Simulation summary

Compound  Space group  System  Theory  Remark  Result
tetragonal InCuFe₂Se₄  I4̄2m  neutral iron vacancy, 32-atom cell  r²SCAN+rVV10  -  net spin moment of the cell 5.987 μB; largest spin moment on one atom 3.632 μB
monoclinic gallium sesquiselenide  -  mercury dopant on a gallium site (site 2 of 2), 1 in 20  r2SCAN  -  net spin moment of the cell 0.977 μB; largest spin moment on one atom 0.258 μB
In3Al2NP4  Cm  neutral In interstitial, 30-atom cell  SCAN+rVV10  -  net spin moment of the cell 1 μB; largest spin moment on one atom 0.138 μB
Na2Te3Mo3O16  C2  neutral Na interstitial, 24-atom cell  PBEsol+U  -  net spin moment of the cell 1 μB; largest spin moment on one atom 0.778 μB
rhombohedral InCrO₂  R3̄m  nickel dopant on a chromium site, 1 in 7  vdW-DF2  doubtful: the moment doesn't fit the electron count, so bands are partly filled on this k-mesh  net spin moment of the cell 17.4 μB; largest spin moment on one atom 2.700 μB
tetragonal Rh₁₂CoNi₃  P4/mmm  iridium dopant on a rhodium site (site 1 of 5), 8.33% Ir  HSE12s  doubtful  net spin moment of the cell 14.73 μB
cubic Fe (elemental iron)  Fm3̄m  substitutional iridium, 1 in 27  HSE06  doubtful: the cells may be in different spin or electronic states, so their differences needn't come from the stated change  net spin moment of the cell 80.69 μB
tetragonal Sr₂SnO₄ (distrontium stannate)  P4₂/ncm  ruthenium dopant on a tin site, 1 in 4  optB88-vdW  -  net spin moment of the cell 2 μB; largest spin moment on one atom 1.333 μB
hexagonal BeLa₃CrS₇  P6₃  neutral sulfur vacancy (site 3 of 3), 24-atom cell  PBEsol  not the ground state; doubtful: the moment doesn't fit the electron count, so bands are partly filled on this k-mesh  net spin moment of the cell 7.5 μB; largest spin moment on one atom 3.141 μB
ZnTiN2  Pna21  V substituting for Ti, 1 in 8  vdW-DF-cx  -  net spin moment of the cell 1 μB; largest spin moment on one atom 0.769 μB
trigonal InAl₂P₃  P3m1  neutral aluminum vacancy (site 1 of 4), 48-atom cell  r²SCAN+D3(BJ)  doubtful: the moment doesn't fit the electron count, so bands are partly filled on this k-mesh  net spin moment of the cell 1.667 μB; largest spin moment on one atom 0.357 μB
tetragonal Al₂S₃ (aluminium sulphide)  I4₁md  neutral aluminum on the sulfur site (2-fold site), 40-atom cell  TASK  -  net spin moment of the cell 0.997 μB; largest spin moment on one atom 0.211 μB